First-principles data

compound & symmetry & system & method & remark & result \\
\hline
the reaction CH3CH(CH3)NC(CH3)(O)NCH(CH3)CH3* → iPr-amd* + O* on Cu(111) & - & iPr-amd: N,N'-diisopropylacetamidinate & rev-vdW-DF2 & - & r(C···O) of the scissile bond in the transition structure 1.65 Å; modulus of the imaginary harmonic frequency of the transition structure on a rigid slab 323 cm-1; net charge on the adsorbate at the saddle point (Bader partitioning) -1.33 e; zero-point energy correction to the forward activation energy -0.02 eV \\
ferroelectric orthorhombic hafnia & - & vacancy on the Hf sublattice (VHf), most stable geometry for each charge state & DD-r²SCAN & not checked against measurements & relaxation volume in charge state -2 with the Fermi level at the valence band maximum 5.7 Å³; relaxation volume at charge -2, Fermi level at the bottom of the conduction band 2.0 Å³; rate of change of the formation energy with equibiaxial tensile strain in (001), charge -2, Fermi level at the top of the valence band 11 meV/%; dE_f/dε (uniaxial stress ∥ [100], tensile ε > 0, q = -2, E$_F$ = E$_{VBM}$) 80 meV/% \\
monoclinic (P21/c) HfO2 with Ce on 6.25% of the cation sites, with the dopants filling adjacent cation planes in turn, normal to the polar phase's b axis & - & stress-free, Hf30Ce2O64 cell & LDA & - & pseudocubic lattice parameter, shortest axis 5.079 Å; intermediate-length cell edge in the pseudocubic setting 5.164 Å; length of the longest pseudocubic cell edge 5.230 Å \\
CH$_3$CCHC(CH$_2$)O(ads) → CH$_3$CCHCCH$_2$(ads) + O(ads) on CoSi(100) with mixed Co/Si termination & - & - & RPBE//rev-vdW-DF2 & - & intrinsic activation energy of the surface step, from the adsorbed reactant 1.15 eV \\
SF$_4$ on unpassivated, bare Co(0001) & - & 1.19 intact molecules per nm² & r²SCAN+rVV10 & at best metastable, as a reacted form is lower in r2SCAN+rVV10 & total Bader charge summed over the adsorbate atoms, net of nuclear charge -0.75 e; adsorbate-induced work function change 0.52 eV; adsorbate spin magnetic moment from Hirshfeld partitioning (absolute value) 0.27 μB \\
anion-substituted WZ GaN ([P] = 4.17% of anions) & - & relaxed lattice, Ga$_{48}$P$_2$N$_{46}$ simulation cell, single ferroelectric domain & LDA & the same calculation in r2SCAN+rVV10 missed its lab check & d$_{33}$ 2.7 pm/V; d$_{31}$ -1.4 pm/V; d$_{15}$ -3.2 pm/V; effective piezoelectric coefficient d33,f of a clamped film along c 1.99 pm/V \\
Pb2ZrTiO6 & R3m & interstitial N, with the pure elements as reservoirs & rev-vdW-DF2 with HSE06 band edges & a lower state may be missing; not checked against measurements & formation energy for E$_F$ in the middle of the band gap 3.14 eV; equilibrium charge state for a mid-gap Fermi level -1 e \\
one Ne atom on unsupported monolayer graphene containing a six-atom ring vacancy with substitutional N at its 6 edge sites & - & activated complex for permeation & r²SCAN+rVV10 & - & harmonic frequency of the adsorbate's highest mode (frozen substrate) 156 cm-1; harmonic frequency of the adsorbate's 2nd highest mode (frozen substrate) 136 cm-1 \\
the gas-phase dissociative ionization e⁻ + InCp → In⁺ + Cp + 2 e⁻ & - & - & PBE0-D3(BJ)//ωB97X-D3(BJ) & not checked against measurements & thermodynamic threshold energy at 0 K 8.95 eV \\
the gas-phase oxidative addition NiCl2 + HCl → NiHCl3 & - & - & PW6B95-D3(BJ) on a saddle from the learned potential OrbMol-v2 & not checked against measurements; DFT didn't confirm this saddle & transition-state electronic energy relative to the separated reactants (triplet path) 203.9 kJ/mol \\
α-cristobalite SiO$_2$(101) surface with 4.9 single silanol groups per nm² & - & Hf atom (bonded to 4 Br, and to 2 O of the surface) of intact adsorbed HfBr4, surface coverage 0.61 nm⁻² & r²SCAN on r²SCAN+rVV10 geometries & - & ground-state Bader charge of Hf 2.33 e; Bader charge of Hf with the core hole (hole charge included) 2.25 e; gain in QTAIM electron population of the adsorbate due to the core hole (exaggerates the charge transfer) 0.17 \\
H$_2$O$_2$ adsorbed on silicon (100)-(2×1) terminated with one Cl per dimer atom & - & 0.85 intact molecules per nm² & r²SCAN+rVV10 & at best metastable, as a reacted form is lower in r2SCAN+rVV10 & total Bader charge summed over the adsorbate atoms, net of nuclear charge -0.06 e; ΔE$_{vac}$ on adsorption -0.22 eV \\
isolated neutral Ga–Mo diatomic system & - & lowest-lying state found, measured from the free-atom dissociation limit & scalar-relativistic Hartree-Fock & not checked against measurements & potential energy of interaction with the atoms 0.3 Å apart 8283.1 eV; potential energy of interaction with the atoms 0.35 Å apart 5584.5 eV; potential energy of interaction with the atoms 0.4 Å apart 3862.2 eV; potential energy of interaction with the atoms 0.45 Å apart 2766.1 eV; potential energy of interaction with the atoms 0.5 Å apart 2045.6 eV; potential energy of interaction with the atoms 0.6 Å apart 1084.9 eV \\
Ir(111): Ir(CF$_3$C(O)CC(CF$_3$)O)(CO)$_2$* -> Ir(CO)$_2$* + CF$_3$C(O)CC(CF$_3$)O* & - & - & rev-vdW-DF2 & this method missed its lab check; the barrier may be far too high, as the path may not begin at the reactant's lowest pose & intrinsic activation energy of the surface step, from the adsorbed reactant 0.50 eV \\
amorphous Zr2Al2O7 & - & reaction Al-O + NH3 → Al-NH2 + H-O of one molecule with one Al-O bond, at one 1.85 Å bond picked for a low transition state, with the attacked Al bonded to 5 O, and the leaving O to 1 Al and 3 Zr at angles of 91°, 101° and 110° to the bond & rev-vdW-DF2 on r²SCAN+rVV10 geometries & not checked against measurements; a learned potential made the glass; the search is unsure in glasses with a metal & pre-reactive complex energy relative to the separated reactants (free molecule and empty glass) -0.12 eV \\
wurtzite AlN with Ga on 4.17% of the cation sites and Lu on 4.17% of the cation sites & - & stress-free, one quasi-random Al44Ga2Lu2N48 cell & r2SCAN & - & clamped static relative permittivity perpendicular to the c axis 8.07; static dielectric constant parallel to c at constant strain, ε$_∥$^S 9.54 \\
wurtzite polymorph of GaN with 2.08 vacancies per 100 cation sites charge-balanced by 2.08 vacancies per 100 N sites & - & unstrained Ga$_{47}$N$_{47}$ supercell & r²SCAN+rVV10 & this method missed its lab check & ε$_∞$,⊥ 5.67; ε$_∞$,∥ 5.69 \\
pre-reactive complex for gas-phase ligand exchange between MoF$_6$ and AlI$_3$ to form MoF$_5$I and AlFI$_2$ & - & 2S+1 = 1 & PBE0-D3(BJ)//ωB97X-D3(BJ) & not checked against measurements & enthalpy relative to the separated reactants at 298 K -35.9 kJ mol⁻¹ \\
amorphous In-Ga-Zn oxide (In:Ga:Zn = 2:3:1) & - & H atom (of a hydroxyl; nearest O at 0.985 and 1.95 Å; its O has Ga at 2.02 Å (which has 5 O), Ga at 2.06 Å (5 O), Zn at 2.06 Å (5 O)) at interstitial H (charge +1; as a hydroxyl; nearest metals Ga at 2.6 Å, Zn at 2.6 Å, Ga at 2.6 Å, Ga at 2.9 Å and Ga at 3.3 Å) & LAK on r²SCAN geometries & such values missed their lab check, which had only other elements; a learned potential made the glass & quadrupolar coupling C_Q(²H) 0.236 MHz; EFG asymmetry parameter η 0.02 \\
a-In-Ga-O (cation ratio In:Ga = 1:1) & - & O atom (bonded to 2 In and 1 Ga; 2.58 Å from the defect) at interstitial H (charge +1; as a hydroxyl; nearest metals Ga at 2.4 Å, Ga at 2.5 Å, In at 2.5 Å, In at 2.6 Å and Ga at 3.1 Å) & r2SCAN & such values missed their lab check; a learned potential made the glass & ¹⁷O quadrupole coupling C_Q (eQV_zz/h) 5.02 MHz; EFG asymmetry parameter η 0.17 \\
the aqueous cleavage of the Si-N bond of Si(NH2)F2-NHSiH3 (a cluster model of silicon nitride) by HF & - & 3 further explicit waters, etchant at 1 mol/L, associative path & LC-ωPBE-D3(BJ)/SMD//B3LYP-D4 & this method missed its lab check & Gibbs energy change ΔG for forming the prereaction complex from the separated reactants at 25 °C 25.0 kJ mol⁻¹; first transition-state Gibbs energy referenced to infinitely separated reactants (silicon–fluorine bond formation and 4 hydrogen transfers, 25 °C) 42.0 kJ mol⁻¹; ΔG for forming the first intermediate, an adduct, from the separate reactants at 25 °C -44.2 kJ mol⁻¹; G(TS2) − ΣG(isolated reactants) for the Si–O bond-forming step at 25 °C -14.8 kJ mol⁻¹; ΔG of the second intermediate vs. separated reactants (adduct, 25 °C) -30.2 kJ mol⁻¹; ΔG(separated reactants → TS3) at 25 °C with 3 H transfers in TS3 -15.4 kJ mol⁻¹ \\
gaseous As(OEt) & - & name: ethoxoarsenic & ωB97M-V without VV10//ωB97X-D3(BJ) & not checked against measurements & α$_{iso}$ (static, electronic) 9.43 Å³ \\
substitutional I on one Si site 0.5 Å below the Si-terminated (112) surface of tetragonal MoSi$_2$ & - & I moves off-site on relaxation & r²SCAN+rVV10 on rescaled rev-vdW-DF2 geometries & the same calculation in rev-vdW-DF2 missed its lab check on pure metals & E$_f$(I_Si) vs. HI(g) − 0.5 H$_2$(g) and solid Si -0.66 eV; E$_{seg}$ (vs. equivalent site 4.4 Å deep, negative when this site is preferred) -4.80 eV \\
nitrogen incorporated in place of oxygen in the amorphous InGaZnO$_4$ network & - & charge -1, as a nitride ion, with N bonded to Ga at 1.88 Å, Zn at 1.94 Å, Zn at 2.07 Å, In at 2.26 Å & r2SCAN & a learned potential made the glass & highest harmonic wavenumber of the defect with the host atoms frozen 659 cm-1; net Bader charge of that nitrogen atom -1.55 e \\
an isolated pair of neutral Al and Mo atoms & - & lowest electronic state found, classical scattering by the repulsive part of the potential, by centre-of-mass energy & scalar-relativistic ωB97M-V & not checked against measurements & momentum-transfer cross section at 100 eV 3.72 Å²; momentum-transfer cross section at 300 eV 2.19 Å²; momentum-transfer cross section at 1000 eV 1.05 Å²; momentum-transfer cross section at 3000 eV 0.501 Å² \\
the product complex of the gas-phase ligand exchange SiCl(CH3)3 + AlH3 → SiH(CH3)3 + AlH2Cl & - & singlet & PW6B95-D3(BJ)//ωB97X-D3(BJ) & not checked against measurements & enthalpy relative to the separated reactants at 298 K -97.7 kJ mol⁻¹ \\
reaction SiH3CH3* → SiH2CH3* + H* on Si-terminated ZrSi2(021) (axes c < a < b) & - & - & r²SCAN+rVV10//rev-vdW-DF2 & not checked against measurements & surface reaction energy ΔE, each adsorbate in its own cell -1.53 eV \\
non-crystalline In–Ga–Zn oxide with [In]:[Ga]:[Zn] = 1:4:1 & - & Ga atom (bonded to 5 O; 3.94 Å from the defect) at interstitial H (charge -1; as H on metal; nearest metals In at 1.9 Å, In at 2.0 Å, Zn at 2.8 Å, In at 2.9 Å and Ga at 3.2 Å) & r2SCAN & not checked against measurements; a learned potential made the glass; usually not the lowest form at this charge; without the cell's charged background, about 0.2 eV higher per unit of positive charge; with the core hole its sign may differ & Ga 1s binding energy shift in the initial-state approximation, relative to the Ga mean in the pristine film 0.11 eV; initial-state Ga 1s core-level binding energy shift relative to the same atom in the defect-free structure -0.15 eV \\
reaction SH⁺(g) → S⁺(g) + H(g) & - & - & ωB97M-V//ωB97X-D3(BJ) & not checked against measurements & dissociation energy at 0 K 3.67 eV \\
bare Rh(111) & - & Mo atom (in C4MoO4; bonded to 4 C and O, and to 4 Rh of the surface) of reacted Mo(CO)6 (split into C4MoO4 (on Rh) and 2 × CO (on Rh)), coverage 1.01 per nm² & RPBE ΔSCF on r²SCAN+rVV10 geometries & its lab check passed, but had no case like this; its calibration, in a metal, may not carry over; other products may be lower; less sure for a transition metal in a compound & Fermi-referenced Mo 3d5/2 XPS binding energy calibrated to a single measured peak 227.51 eV \\
individual O atom on the (111) surface of Pd & - & - & transition-state theory on RPBE with PBEsol's prefactor & the same calculation in r2SCAN+rVV10 missed its lab check on barriers; the slab's magnetism may be an artefact & adatom hop rate per path along the easy diffusion direction at 25 °C 58000 s⁻¹; adatom hop rate per path along the easy diffusion direction at 100 °C 2.6e+06 s⁻¹; adatom hop rate per path along the easy diffusion direction at 250 °C 1.9e+08 s⁻¹; adatom hop rate per path along the easy diffusion direction at 400 °C 2.1e+09 s⁻¹ \\
non-crystalline In–Ga–Zn oxide with [In]:[Ga]:[Zn] = 1:1:4 & - & O atom (bonded to 4 Zn; 3.05 Å from the defect) at an O vacancy holding one H (charge +1; as H on metal; the missing O was bonded to 1 Ga and 2 Zn; nearest metals Zn at 1.9 Å, Ga at 1.9 Å, Zn at 2.3 Å, Zn at 3.5 Å and In at 3.6 Å) & LAK on r²SCAN geometries & such values missed their lab check; a learned potential made the glass & ¹⁷O quadrupole coupling C_Q (eQV_zz/h) 1.27 MHz \\